Simulation summary

Te5 Ti1 (Cmcm, #63), scheme: MBD-FI, parts: layers by HSE06+TS (on r²SCAN+rVV10's structures) -> exfoliation energy in HSE06+TS 19.1 meV/Å²